At the harmonic transition-state theory on optB88-vdW//rev-vdW-DF2 level, the H-transfer step from adsorbed CH$_{3}$NH$_{2}$ to the Ru(10$\bar{1}$1) surface, CH$_{3}$NH$_{2}$* → CH$_{3}$NH* + H* (remark: the same calculation in rev-vdW-DF2 missed its lab check on barriers) shows a log10(k$_{f}$/s⁻¹) at 200 °C of 4.3, a log10(k$_{f}$/s⁻¹) at 300 °C of 5.7, a log10(k$_{f}$/s⁻¹) at 400 °C of 6.7, a log10 k$_{b}$ (s⁻¹ per site, unit coverages) at 300 °C of 1.7 and a log10 of the reactive sticking probability at 300 °C of 0.0.
According to harmonic transition-state theory on rev-vdW-DF2, the reaction MoH2Cp2* → MoH2(cyclo[CCHCHCHCH])(Cp)* + H* on Si-terminated hexagonal MoSi2(10-11) (remark: this method missed its lab check on barriers) has a log10(k$_{f}$/s⁻¹) at 200 °C of 4.4, a log10(k$_{f}$/s⁻¹) at 300 °C of 5.7, a log10(k$_{f}$/s⁻¹) at 400 °C of 6.6, a log10 k$_{b}$ (s⁻¹ per site, unit coverages) at 300 °C of -7.7 and a log10 of the reactive sticking probability at 300 °C of -1.0.
At the harmonic transition-state theory on r2SCAN+rVV10//rev-vdW-DF2 level, cyclo[CH(O)CHCHCHCH]* → C5H5* + O* on the Mo(111) surface (remark: the same calculation in rev-vdW-DF2 missed its lab check on barriers) shows a log10(k$_{f}$/s⁻¹) at 200 °C of 11.0, a log10(k$_{f}$/s⁻¹) at 300 °C of 11.4, a log10(k$_{f}$/s⁻¹) at 400 °C of 11.7 and a log10 k$_{b}$ (s⁻¹ per site, unit coverages) at 300 °C of -2.3.
At the harmonic transition-state theory on r2SCAN+rVV10//rev-vdW-DF2 level, the surface step CCHCHCHC(C)O* + O* → CCHCHCC(C)O* + OH* on the (211) face of iridium (remark: the same calculation in rev-vdW-DF2 missed its lab check on barriers) shows a log10 of the forward rate constant in s⁻¹ at 200 °C, per site at unit coverages of -3.6, a log10 of the forward rate constant in s⁻¹ at 300 °C, per site at unit coverages of -0.6, a log10 of the forward rate constant in s⁻¹ at 400 °C, per site at unit coverages of 1.6 and a log10 k$_{b}$ (s⁻¹ per site, unit coverages) at 300 °C of -0.3.
According to harmonic transition-state theory on optB88-vdW//rev-vdW-DF2, the O-transfer step from adsorbed CH$_{3}$CH(CH$_{3}$)NC(CH$_{3}$)NC(CH$_{3}$)$_{2}$O to the Cu(111) surface, CH$_{3}$CH(CH$_{3}$)NC(CH$_{3}$)NC(CH$_{3}$)$_{2}$O* → CH$_{3}$CH(CH$_{3}$)NC(CH$_{3}$)NC(CH$_{3}$)CH$_{3}$* + O* (remark: the same calculation in rev-vdW-DF2 missed its lab check on barriers) has a log10(k$_{f}$/s⁻¹) at 200 °C of 4.0, a log10(k$_{f}$/s⁻¹) at 300 °C of 5.7, a log10(k$_{f}$/s⁻¹) at 400 °C of 7.0 and a log10 k$_{b}$ (s⁻¹ per site, unit coverages) at 300 °C of 13.1.
According to harmonic transition-state theory on rev-vdW-DF2, BH$_{2}$OC(CH$_{3}$)(CHC(CH$_{3}$)(O))* → acac* + BH$_{2}$* on Rh(211) (acac: acetylacetonate) (remark: this method missed its lab check on barriers) has a log10(k$_{f}$/s⁻¹) at 200 °C of 4.7, a log10(k$_{f}$/s⁻¹) at 300 °C of 6.2, a log10(k$_{f}$/s⁻¹) at 400 °C of 7.3, a log10 k$_{b}$ (s⁻¹ per site, unit coverages) at 300 °C of 5.0 and a log10 of the reactive sticking probability at 300 °C of 0.0.
According to harmonic transition-state theory on RPBE//rev-vdW-DF2, scission of surface-bound Al(CH$_{3}$)$_{3}$Cl into surface-bound Al(CH$_{3}$)$_{2}$Cl and CH$_{3}$ on W(110) (remark: a bond is so stretched that an adsorbate may be little more than its pieces; the barrier may be far too high, as the path may not begin at the reactant's lowest pose; the path may not begin at the reactant's pose) has a log10(k$_{f}$/s⁻¹) at 200 °C of 1.2, a log10(k$_{f}$/s⁻¹) at 300 °C of 3.4 and a log10(k$_{f}$/s⁻¹) at 400 °C of 5.0.
At the harmonic transition-state theory on RPBE//rev-vdW-DF2 level, the formation of Mo(NH)* and HCl* from Mo(NH)Cl* and H* on the (001) facet of β-Mo$_{2}$N terminated by both molybdenum and nitrogen (remark: the program warned about an electronic state; probably too high; only an estimate, as no saddle converged) shows a log10 of the forward rate constant in s⁻¹ at 200 °C, per site at unit coverages of -16.7, a log10 of the forward rate constant in s⁻¹ at 300 °C, per site at unit coverages of -11.2, a log10 of the forward rate constant in s⁻¹ at 400 °C, per site at unit coverages of -7.4 and a log10 k$_{b}$ (s⁻¹ per site, unit coverages) at 300 °C of 11.5.